Calculated properties

## H–Si(100)(2×1) with one Si–H bond per dimer atom, Si atom (in Cl5Si2; bonded to 3 Cl and Si) of the adsorbed product of the step Si-H* + Si2Cl6 → Si-Si(SiCl3)Cl2* + HCl (SiCl3 = trichlorosilyl), adsorbed at an areal density of 0.85/nm²
r²SCAN+rVV10 results
remark: the product may have lower forms
length of the shortest silicon–chlorine bond: 2.03 angstrom
longest Si-Cl bond distance: 2.04 angstrom
internuclear distance of the silicon-silicon bond: 2.33 angstrom
height above the topmost non-hydrogen atom of the adsorbate-free surface: 3.9 angstrom

## missing oxygen atom in amorphous In-Zn oxide with an In-to-Zn atomic ratio of 2:1, 168-atom supercell, sample 4, EF at the CBM, referenced to ½O₂
HSE06 (relaxed in HSE06) results
remark: a learned potential made the glass; not checked against measurements
E_form,min + E_mig (long-range), charge +2: 2.46 eV

## bare W(110) slab, reaction MoO2Cl2 → MoO2Cl2* (between the inhibitors) at a full inhibitor layer of butylphosphonic acid (bound by BuPO3H2 → PC4H10O3* + ½ H2; 5.4 per nm²), less one molecule per cell,, at a gas pressure of 10 Pa, in a 1.48 nm² simulation cell
transition-state theory on r²SCAN+rVV10 results
remark: not checked against measurements; from a constrained structure, not a true saddle; the adsorbed precursor is ionized, so this holds only at about one per cell; the inhibitors move aside, over an unknown barrier; the reference layer relaxed to a lower form; the top may be a constrained point on the way into the layer; with estimated vibrations
log10(ν / s⁻¹) of the reaction out of the adsorbed state at 400 °C: 12.2
log10[k(400 °C)/s⁻¹] for the adsorbed precursor state reacting: 6.9

## zinc telluride, Sn_{Te} center
DD-RSH-CAM results
remark: spin-orbit coupling matters here, and is left out
ε(1+/0) − Ev: 0.58 eV
Ec − ε(1+/0): 2.22 eV
ε(0/1-) − Ev: 1.21 eV
Ec − ε(0/1-): 1.60 eV
ε(1-/2-) − Ev: 1.78 eV
Ec − ε(1-/2-): 1.03 eV

## NaAuIn2 (Cmcm), r2SCAN structure, axes a < c < b
r²SCAN+SOC results
Fermi velocity averaged over the Fermi surface: 8.41 ×10⁵ m/s

## atomic F on the Si-terminated TaSi2(10-12) surface, 1.0 F atoms/nm², most stable site
rev-vdW-DF2 results
remark: this method missed its lab check on pure metals
adsorption energy (F taken from gaseous HF minus ½ H2, negative if exothermic): -1.20 eV

## monoclinic indium gallium zinc oxide (P2/m), Zn_{Ga}–Zn_{Ga} pair, Ga and Zn ordered in rows, charge +1, spin 3/2, about Cs symmetry, nucleus: In with 6 O at 2.15 to 2.23 Å, 6.59 Å from the atom with the most spin
r²SCAN on HSE06 geometries results
remark: the isotropic part lacks core polarization
isotropic part of the ¹¹⁵In hyperfine interaction: -22.6 MHz
¹¹⁵In dipolar hyperfine coupling T (A∥ = A_iso + 2T): 0.29 MHz

## gaseous RuF5, name: ruthenium pentafluoride
r²SCAN-D4//ωB97X-D3(BJ) results
remark: not checked against measurements
vertical IE: 12.16 eV
adiabatic ionization energy: 11.71 eV
vertical electron affinity EA_v: 3.33 eV

## a free-standing (100) film of 2 cation layers cut from body-centred tetragonal (P42/mnm) AlN, indexed on a 5.3 × 5.3 × 3.1 Å cell, bare
r²SCAN+rVV10 results
remark: not checked against measurements; the film left that phase as it relaxed, and what it became depends on the search
cation layer 1 effective coordination number (layers numbered from the surface, mean of top and bottom): 3.2

## (101̄4) CoCl₂, reaction Co(NH3)* + 2 Cl* → Co vacancy + CoCl2(NH3)(g) at a top Co atom (originally bonded to 5 Cl), 1.49 nm² surface cell
HSE06-D3(BJ)//r²SCAN+rVV10 results
remark: not checked against measurements
desorption energy (E_des) of the etch product: 2.90 eV

## amorphous In-Ga oxide (In:Ga = 1:1), Ga atom (with a share of the trapped electrons; neighbours O at 1.84, 1.94 and 2.07 Å; nearest metal Ga at 2.45 Å; 1.44 Å from the defect) at an O vacancy (charge 0; the missing O was bonded to 1 In and 2 Ga; nearest metals Ga at 1.4 Å, Ga at 1.6 Å, In at 2.6 Å, In at 3.8 Å and In at 3.9 Å)
LAK on r²SCAN geometries results
remark: such values missed their lab check; a learned potential made the glass
⁷¹Ga C_Q: -40.0 MHz
ηQ: 0.57

## orthorhombic Ga₉Lu₃Pd₂ (Immm), crystal structure from r²SCAN, cell edges a, b, c in order of increasing length
LAK results
ballistic conductance per unit area across the (001) plane: 0.169 ×10¹⁵ S/m²
ballistic conductance per unit area across the (100) plane: 0.221 ×10¹⁵ S/m²
ballistic conductance per unit area across the (010) plane: 0.190 ×10¹⁵ S/m²
ballistic conductance per unit area across the (110) plane: 0.224 ×10¹⁵ S/m²
ballistic conductance per unit area across the (101) plane: 0.215 ×10¹⁵ S/m²
ballistic conductance per unit area across the (011) plane: 0.199 ×10¹⁵ S/m²

## Si₃N₄ in the amorphous state, reaction Si-N + H2S → Si-SH + H-N of one molecule with one Si-N bond, lowest-lying among such bonds considered
rev-vdW-DF2 on r²SCAN+rVV10 geometries results
remark: the same calculation in r2SCAN+rVV10 missed its lab check on reaction energies; a learned potential made the glass; the attacked bond doesn't fully break
ΔEr with respect to the isolated gas molecule and the empty glass host (exothermic if < 0): 0.38 eV

## zinc-blende InAs (F-43m), interstitial Si, charge +2, no free-carrier scattering, 1e20 defects/cm³
PBEsol (partly with r²SCAN force constants) + T-matrix and Boltzmann transport results
remark: the same calculation in r2SCAN missed its lab check on dopants that give free carriers; the defect's scattering is probably a little low; the host's gap nearly or wholly closes in this functional
lattice thermal conductivity (T = 300 K, boundary mean free path Λb = 20 nm): 2.34 W m⁻¹ K⁻¹
lattice thermal conductivity (T = 300 K, boundary mean free path Λb = 100 nm): 4.44 W m⁻¹ K⁻¹
lattice thermal conductivity (T = 300 K, boundary mean free path Λb = 1000 nm): 8.60 W m⁻¹ K⁻¹

## amorphous In-Ga-Zn oxide (In:Ga:Zn = 3:1:2), Zn atom (neighbours O at 1.83, 1.90 and 1.92 Å; nearest metal Zn at 2.83 Å; 2.49 Å from the defect) at an O vacancy (charge +2; the missing O was bonded to 2 In and 2 Zn; nearest metals Zn at 1.9 Å, In at 2.2 Å, In at 2.3 Å, Zn at 2.5 Å and In at 3.6 Å)
LAK on r²SCAN geometries results
remark: such values missed their lab check; a learned potential made the glass
QCC C_Q for Zn-67: 52.1 MHz
ηQ: 0.47

## a-HfO₂-coated a-InGaZn₄O₇, Hf atom (bonded to 7 O at 2.04 to 2.63 Å; 3.1 Å into the amorphous HfO2 from the interface) in a stack
PBEsol ΔSCF on HSE06 geometries results
remark: atoms' shifts narrowly missed their lab check; one small model of the interface; the frozen core made Hf's shifts 21% too large in test molecules
ΔBE(Hf 4f) vs. the amorphous HfO₂ interior mean: -0.15 eV
initial-state shift ΔEB of the Hf 4f level relative to its mean in the interior of the amorphous HfO₂: -0.13 eV
electronic relaxation contribution to the Hf 4f BE shift from the average over interior hafnium atoms of the amorphous HfO₂: -0.02 eV